PBEsol on r²SCAN geometries predicts that interstitial He at the (110) antiphase boundary in cubic InP (space group F-43m) (after a lateral shift from the ideal structure, charge state 0) (remark: not checked against measurements) has a segregation energy at the lowest-energy site in the fault (negative = bound) of 0.001 eV and a segregation energy at the lowest-energy site near the fault (negative = bound) of -0.040 eV.

r²SCAN gives Y substituting for Ru at the (10-11) coherent twin boundary in hexagonal Ru (space group P6_3/mmc) (remark: not checked against measurements) a segregation energy at the smaller site in the fault plane (negative = bound) of 0.334 eV and a segregation energy at the lowest-energy site near the fault (negative = bound) of -0.744 eV.

r²SCAN (VASP) gives Si_Ga at the (111) extrinsic stacking fault in cubic GaAs (space group F-43m) (net charge +1 e) (remark: not checked against measurements; uncertain by about 0.005 eV from the potential step across the fault) a dopant segregation energy at the site closest to the fault plane, taken from the side of the polar fault with the lower dopant energy, negative values meaning segregation is favored of -0.015 eV.

RPBE on r²SCAN geometries gives Si_Al at the (112) APB in cubic NiAl (space group Pm-3m) (fault vector 1/2[11-1]) (remark: not checked against measurements) a segregation energy at the site closest to the fault plane (negative = bound) of -0.082 eV and a segregation energy at the lowest-energy site near the fault (negative = bound) of -0.146 eV.

r²SCAN+rVV10 on rescaled rev-vdW-DF2 geometries gives iodine incorporated at one Si lattice site 1.5 Å beneath the IrSi(011) surface (Si-terminated) (indices refer to a cell with b < a < c) (remark: the same calculation in rev-vdW-DF2 missed its lab check on pure metals; a whole plane shifted sideways, so it may depend on the slab's size; metastable, as the impurity lies over 1 eV lower away from the site; reference state: a whole plane shifted sideways, so it may depend on the slab's size) a segregation energy relative to the equivalent site 4.5 Å below the surface (negative if this site is favored) of 0.15 eV.

PBEsol on rescaled r²SCAN geometries (VASP) gives substitutional B on the Ge site at the (111) intrinsic stacking fault in cubic Ge (space group Fd-3m) (0 charge state, its own carrier present, heavy-doping regime) (remark: not checked against measurements) a segregation energy at the site closest to the fault plane (negative = bound) of 0.039 eV and a segregation energy at the lowest-energy site near the fault (negative = bound) of -0.010 eV.

rev-vdW-DF2 gives Ag in place of one Si atom 3.0 Å below the Co/Si-terminated CoSi(100) surface (remark: this method missed its lab check on pure metals) a segregation energy relative to the equivalent site 4.4 Å below the surface (negative if this site is favored) of -0.02 eV.

PBEsol on r²SCAN geometries predicts that tin on the gallium site at the (10-10) inversion domain boundary (IDB*) in hexagonal GaN (space group P6_3mc) (net charge +1 e) (remark: not checked against measurements) has a segregation energy at the site closest to the fault plane (negative = bound) of 0.063 eV and a segregation energy at the lowest-energy site near the fault (negative = bound) of -0.012 eV.

r²SCAN predicts that Sn on Al's site at the top of the slip by 1/6[11-2] on (111) in Al (space group Fm-3m) (remark: not checked against measurements) has a segregation energy at the site closest to the fault plane (negative = bound) of -0.144 eV and a change in fault energy per 1% of sites, estimated for a dilute random solid solution of -7.9 mJ/m².

r²SCAN (VASP) gives Ca on Ga's site at the coherent twin boundary on (111) in GaP (space group F-43m) (a rotation twin, charge -1) (remark: not checked against measurements; uncertain by about 0.005 eV from the potential step across the fault) a dopant segregation energy at the site closest to the fault plane, taken from the side of the polar fault with the lower dopant energy, negative values meaning segregation is favored of -0.058 eV and a dopant segregation energy at the most favorable site near the fault, taken from the side of the polar fault with the lower dopant energy, negative values meaning segregation is favored of -0.126 eV.

HSE06 on r²SCAN geometries predicts that Si on In's site at the inversion domain boundary of the type IDB* on (10-10) in InN (space group P63mc) (charge +1) (remark: not checked against measurements) has a segregation energy at the site closest to the fault plane (negative = bound) of -0.080 eV and a segregation energy at the lowest-energy site near the fault (negative = bound) of -0.217 eV.

PBEsol on r²SCAN geometries gives substitutional Sn on the Al site at the (111) intrinsic stacking fault in cubic AlAs (space group F-43m) (net charge +1 e) (remark: not checked against measurements) a dopant segregation energy at the site closest to the fault plane, taken from the side of the polar fault with the lower dopant energy, negative values meaning segregation is favored of 0.025 eV and a dopant segregation energy at the most favorable site near the fault, taken from the side of the polar fault with the lower dopant energy, negative values meaning segregation is favored of 0.017 eV.

r²SCAN predicts that Ge_Al at the (110) APB in cubic RhAl (space group Pm-3m) (fault vector 1/2[1-11], slid laterally off the ideal configuration) (remark: not checked against measurements) has a segregation energy at the site closest to the fault plane (negative = bound) of -0.960 eV.

PBEsol on r²SCAN geometries predicts that the scandium vacancy at the (111) SISF in cubic Al3Sc (space group Pm-3m) (fault vector 1/3[-1-12]) (remark: not checked against measurements) has a segregation energy at the site closest to the fault plane (negative = bound) of -0.317 eV.

RPBE on r²SCAN geometries predicts that Ti on Ir's site at the intrinsic stacking fault on (111) in Ir (space group Fm-3m) (remark: not checked against measurements) has a segregation energy at the site closest to the fault plane (negative = bound) of -0.296 eV.

RPBE on r²SCAN geometries gives Be on Cu's site at the top of the slip by 1/6[11-2] on (111) in Cu (space group Fm-3m) (remark: not checked against measurements) a segregation energy at the site closest to the fault plane (negative = bound) of -0.013 eV.

r²SCAN gives tellurium on the oxygen site at the (10-10) inversion domain boundary (IDB*) in hexagonal ZnO (space group P6_3mc) (net charge 0 e) (remark: not checked against measurements) a segregation energy at the site closest to the fault plane (negative = bound) of 0.056 eV and a segregation energy at the lowest-energy site near the fault (negative = bound) of -0.021 eV.

HSE06 on r²SCAN geometries gives substitutional Cu on the Zn site at the (111) intrinsic stacking fault in cubic ZnTe (space group F-43m) (net charge -1 e) (remark: not checked against measurements) a dopant segregation energy at the site closest to the fault plane, taken from the side of the polar fault with the lower dopant energy, negative values meaning segregation is favored of 0.025 eV and a dopant segregation energy at the most favorable site near the fault, taken from the side of the polar fault with the lower dopant energy, negative values meaning segregation is favored of 0.013 eV.

HSE06 on r²SCAN geometries (VASP) predicts that Ge substituting for Si at the (0001) triple Shockley-type stacking fault, (5,3) in Zhdanov notation, in hexagonal SiC (space group P6_3mc) (4H stacking, Zhdanov indices ordered towards the Si face, total charge 0 e) (remark: not checked against measurements) has a segregation energy E_seg from a hexagonal site in the bulk to the site nearest the stacking-fault plane (negative values indicate attraction) of 0.020 eV and an E_seg (lowest-energy site near the SF vs. bulk h site, negative = bound) of 0.000 eV.

r²SCAN gives substitutional Sb on the B site at the (111) intrinsic stacking fault in cubic BN (space group F-43m) (net charge 0 e) (remark: not checked against measurements) a segregation energy at the site closest to the fault plane (negative = bound) of -0.668 eV and a change in fault energy per 1% of sites, estimated for a dilute random solid solution of -12.6 mJ/m².

r²SCAN predicts that S replacing Ti at the I2 fault, (0001) plane, in hexagonal Ti (space group P6_3/mmc) (remark: not checked against measurements; the reference site may not be converged; a lower structure may be missing; this method probably overstates the magnetism) has a segregation energy at the site closest to the fault plane (negative = bound) of -0.298 eV.

HSE06 on r²SCAN geometries gives substitutional N on the Te site at the (111) intrinsic stacking fault in cubic CdTe (space group F-43m) (net charge -1 e) (remark: not checked against measurements) a dopant segregation energy at the site closest to the fault plane, taken from the side of the polar fault with the lower dopant energy, negative values meaning segregation is favored of 0.024 eV and a dopant segregation energy at the most favorable site near the fault, taken from the side of the polar fault with the lower dopant energy, negative values meaning segregation is favored of 0.013 eV.

PBEsol on rescaled r²SCAN geometries (VASP) gives substitutional Ga on the C site at the (111) intrinsic stacking fault in cubic C (space group Fd-3m) (net charge -1 e) (remark: not checked against measurements) a segregation energy at the site closest to the fault plane (negative = bound) of -0.584 eV.

r²SCAN (VASP) predicts that interstitial B at the intrinsic stacking fault on (111) in Ag (space group Fm-3m) (remark: not checked against measurements) has a segregation energy at the lowest-energy site in the fault (negative = bound) of -0.134 eV.

RPBE on r²SCAN geometries predicts that Cr replacing Mo at the peak of the γ-surface path for a 1/2[1-11] displacement on (110) in cubic Mo (space group Im-3m) (remark: not checked against measurements; the guest's magnetic state differs between sites; this method finds another magnetic state) has a segregation energy at the site closest to the fault plane (negative = bound) of -0.020 eV.

RPBE on rescaled rev-vdW-DF2 geometries gives F in place of one Ta atom 0.6 Å below the N-terminated ε-TaN(10-11) surface (F relaxes off the site) (remark: the same calculation in rev-vdW-DF2 missed its lab check on pure metals; metastable, as the impurity lies over 1 eV lower away from the site; reference state: metastable, as a structure with a displaced host atom lies lower) a segregation energy relative to the equivalent site 3.7 Å below the surface (negative if this site is favored) of -3.52 eV.

PBEsol on r²SCAN geometries predicts that Re substituting for Au at the (111) coherent twin boundary in cubic Au (space group Fm-3m) (remark: not checked against measurements; this method finds another magnetic state) has a segregation energy at the site closest to the fault plane (negative = bound) of 0.095 eV and a segregation energy at the lowest-energy site near the fault (negative = bound) of 0.068 eV.

PBEsol on r²SCAN geometries predicts that Se substituting for Rh at the (111) coherent twin boundary in cubic Rh (space group Fm-3m) (remark: not checked against measurements) has a segregation energy at the site closest to the fault plane (negative = bound) of -0.103 eV.

RPBE on r²SCAN geometries gives Mo on Ru's site at the antiphase boundary on (110) in RuAl (space group Pm-3m) (with a shift of 1/2[1-11], after sliding sideways from the ideal structure) (remark: not checked against measurements; the reference site may not be converged) a segregation energy at the site closest to the fault plane (negative = bound) of -0.380 eV.

BEEF-vdW on rescaled rev-vdW-DF2 geometries gives Si-terminated MnP-type RhSi(011) with Ge substituted for one Rh atom 0.8 Å below the surface (c > a > b cell setting, Ge does not stay on the site when relaxed) (remark: the same calculation in rev-vdW-DF2 missed its lab check on pure metals; metastable, as the impurity lies lower away from the site; reference state: a whole plane shifted sideways, so it may depend on the slab's size; reference state: metastable, as a structure with a displaced host atom lies lower) a segregation energy relative to the equivalent site 3.3 Å below the surface (negative if this site is favored) of -0.96 eV.

PBEsol on r²SCAN geometries gives Ir replacing Ta at the peak of the γ-surface path for a 1/2[1-11] displacement on (110) in cubic Ta (space group Im-3m) (remark: not checked against measurements) a segregation energy at the site closest to the fault plane (negative = bound) of 0.278 eV and a segregation energy at the lowest-energy site near the fault (negative = bound) of 0.021 eV.

RPBE on rescaled rev-vdW-DF2 geometries gives the Cl_Ni defect 0.5 Å beneath the Ni/Si-terminated (111) surface of NiSi (c > a > b cell setting, Cl does not stay on the site when relaxed) (remark: the same calculation in rev-vdW-DF2 missed its lab check on pure metals; metastable, as the impurity lies lower away from the site; reference state: metastable, as a structure with a displaced host atom lies over 1 eV lower) a segregation energy relative to the equivalent site 4.0 Å below the surface (negative if this site is favored) of -4.44 eV.